Computed values

formula & space group & system & functional & remark & result \\
\hline
Mo(110), with half a layer of O in threefold hollows (2×1) & - & C atom (bonded to H and 2 C, and to 2 Mo of the surface) of intact adsorbed MgCp2, coverage 0.89 per nm² & PBEsol ΔSCF on r2SCAN+rVV10 geometries & not checked against measurements; partly dissociated, with a bond stretched by over 18% & core-level C 1s binding-energy shift (relative to C bonded to H, 2 C and Mg in gaseous MgCp2, after adding the adsorbate-free surface's work function) -0.70 eV \\
bixbyite In2O3 & Ia-3 & Be on In's site, on the In site with 6 O neighbours at a mean 2.19 Å, net spin 2 μB at charge +1 and 1 μB at charge 0 & DD-r2SCAN & the same atoms are lower as another defect; from an extrapolated curve; such barriers missed their lab check, and real ones can be far lower & classical electron capture barrier at charge +1 from the configuration coordinate diagram 0.15 eV \\
O$_2$ on Si$_{0.5}$Ge$_{0.5}$(100) with mixed Si–Ge dimers, OH on the Si end and H on the Ge end, on alternate sides of the row & - & coverage 0.82 per nm², intact & rev-vdW-DF2//r2SCAN+rVV10 & not checked against measurements; the gap nearly closes, so it's sensitive to the cell and method; one random arrangement of the alloy; at best metastable, as a reacted form is lower in r2SCAN+rVV10; a bond of the surface opens & adsorbate binding energy E$_b$ (more negative = stronger binding) -0.80 eV \\
gas-phase reaction CH3CH2CHCH2 → CH2CHCH2 + CH3 & - & - & PBE0-D3(BJ) & - & Δ$_r$H(298 K) 302.1 kJ/mol; reaction entropy ΔS at T = 298 K and p = 1 bar 160 J/(mol K) \\
a 2-atom Re cluster on W(110) & - & lowest form found, unreacted with the surface & r2SCAN+rVV10 & this method missed its lab check & energy per atom to break the cluster up completely into isolated adatoms on the surface -0.08 eV; energy to remove one atom from the cluster as an isolated adatom -0.15 eV; formation energy per metal atom (reference: bulk metal) 1.08 eV; E$_b$/n relative to isolated gas-phase atoms (positive = bound) 6.88 eV \\
gas-phase electron-impact dissociative ionization Ni(NH$_2$) + e⁻ → Ni⁺ + NH$_2$ + 2e⁻ & - & - & ωB97M-V//ωB97X-D3(BJ) & not checked against measurements; the double hybrid and the other functionals disagree & thermochemical reaction threshold ΔE(0 K) 10.34 eV \\
OH-terminated amorphous SiO$_2$ (4.1 OH nm⁻²) & - & etch step (*O)2Si(OH)2 + H2O(g) → (*O)Si(OH)3 + *OH (H2O breaking the Si-O back bond, with a neighbouring group of the surface as the proton's relay; once the site has reacted with 1 H2O), at the Si that starts bonded to O at 1.62, O at 1.63, O at 1.63 and O at 1.64 Å, whose 1.64 Å bond breaks, 1.45 nm² cell & rev-vdW-DF2//r2SCAN+rVV10 & not checked against measurements; one patch of a glass that a learned potential made; one site of one small amorphous model; the surface is metastable, as it has a lower form & ΔE$_{ads}$ prior to reaction (< 0 when bound) -0.74 eV; energy of reaction (infinitely separated reactants to product) -0.21 eV; E(product) − E(separated reactants) at the best site found -0.55 eV \\
amorphous 3:1:1 indium-gallium-zinc oxide & - & Ga atom (bonded to 5 O; 2.96 Å from the defect) at interstitial H (charge -1; as a hydroxyl; nearest metals Zn at 2.3 Å, Zn at 2.5 Å, In at 2.5 Å, In at 2.8 Å and Ga at 3.0 Å) & r2SCAN & not checked against measurements; a learned potential made the glass; metals trap two of the electrons, and in HSE06 such forms are almost never as stable as charge +1; includes a lasting rearrangement of the glass; without the cell's charged background, about 0.2 eV higher per unit of positive charge; with the core hole its sign may differ & initial-state chemical shift of the Ga 1s binding energy from its mean in the defect-free film 0.07 eV; ΔE$_B$(Ga 1s, initial state) with respect to the same site in the defect-free cell 0.26 eV \\